We ran r²SCAN+U on CuMo3O10·H2O in Pnma and found that its average volume of copper atoms by Bader partitioning is 10.1 Å^3, its average volume of molybdenum atoms by Bader partitioning is 9.0 Å^3, its average volume of oxygen atoms by Bader partitioning is 14.6 Å^3 and its average volume of hydrogen atoms by Bader partitioning is 2.1 Å^3.
When RhCoZr2 in Pmc2_1 is calculated with r2SCAN meta-GGA, the average volume of zirconium atoms by Bader partitioning is 14.3 Å^3, the average volume of cobalt atoms by Bader partitioning is 18.3 Å^3 and the average volume of rhodium atoms by Bader partitioning is 22.1 Å^3.
When FePt2 in C2/m is calculated with r2SCAN meta-GGA, the average volume of iron atoms by Bader partitioning is 10.0 Å^3 and the average volume of platinum atoms by Bader partitioning is 16.8 Å^3.
We ran r2SCAN meta-GGA on Ca2Tl3SbO6 in C2/m and found that its average volume of thallium atoms by Bader partitioning is 24.6 Å^3, its average volume of calcium atoms by Bader partitioning is 12.0 Å^3, its average volume of antimony atoms by Bader partitioning is 9.4 Å^3 and its average volume of oxygen atoms by Bader partitioning is 14.3 Å^3.
We ran r2SCAN meta-GGA on AlGaMo4C2 in P-6m2 and found that its average volume of molybdenum atoms by Bader partitioning is 14.8 Å^3, its average volume of gallium atoms by Bader partitioning is 16.0 Å^3, its average volume of aluminum atoms by Bader partitioning is 12.6 Å^3 and its average volume of carbon atoms by Bader partitioning is 9.0 Å^3.
We ran r2SCAN meta-GGA on In8CoCa2 in P4/mmm and found that its average volume of calcium atoms by Bader partitioning is 14.1 Å^3, its average volume of cobalt atoms by Bader partitioning is 16.3 Å^3 and its average volume of indium atoms by Bader partitioning is 26.8 Å^3.
When CmI2Cl in C2/m is calculated with r²SCAN+rVV10, the mean atomic basin volume of curium from Bader analysis is 20.6 Å^3, the average volume of iodine atoms by Bader partitioning is 51.4 Å^3 and the average volume of chlorine atoms by Bader partitioning is 34.8 Å^3.
We ran r2SCAN meta-GGA on ULa2S5 in Pnma and found that its average volume of lanthanum atoms by Bader partitioning is 20.5 Å^3, its average volume of uranium atoms by Bader partitioning is 19.0 Å^3 and its average volume of sulfur atoms by Bader partitioning is 25.8 Å^3.
We ran r2SCAN meta-GGA on Co2Ge in P4/nmm and found that its average volume of cobalt atoms by Bader partitioning is 11.1 Å^3 and its average volume of germanium atoms by Bader partitioning is 14.5 Å^3.
We ran r²SCAN+rVV10 on BiMnCs in P4/nmm and found that its average volume of cesium atoms by Bader partitioning is 40.7 Å^3, its average volume of manganese atoms by Bader partitioning is 18.4 Å^3 and its average volume of bismuth atoms by Bader partitioning is 46.3 Å^3.
When InY3N in P6_3/mmc is calculated with r2SCAN meta-GGA, the average volume of yttrium atoms by Bader partitioning is 18.1 Å^3, the average volume of indium atoms by Bader partitioning is 45.3 Å^3 and the average volume of nitrogen atoms by Bader partitioning is 14.9 Å^3.
We ran r2SCAN meta-GGA on ScY5P6 in C2/m and found that its average volume of yttrium atoms by Bader partitioning is 14.9 Å^3, its average volume of scandium atoms by Bader partitioning is 11.2 Å^3 and its average volume of phosphorus atoms by Bader partitioning is 30.3 Å^3.